Simulation summary

r2SCAN run on orthorhombic BaSrCu₂Ge₄ (space group Amm2), superlattice period 1 + 1 finished: average distance d_avg from Sr to the 15 nearest atoms = 3.391 Å